SrV₄O₉ [P4/n] by r2SCAN meta-GGA → lowest optical vibration at Γ 98 cm⁻¹
CoMnV₄O₁₂ [C2] by r2SCAN+U → lowest optical vibration at Γ 75 cm⁻¹
YSbSe3 [P21/m] by r2SCAN+rVV10 → lowest optical vibration at Γ 49 cm⁻¹, highest vibration at Γ, with the longitudinal shift 229 cm⁻¹, mean frequency of the polar vibrations 116 cm⁻¹
In₂TeS₂ [I4₁md] by r2SCAN+rVV10 → lowest optical vibration at Γ 30 cm⁻¹, highest vibration at Γ, with the longitudinal shift 349 cm⁻¹, mean frequency of the polar vibrations 87 cm⁻¹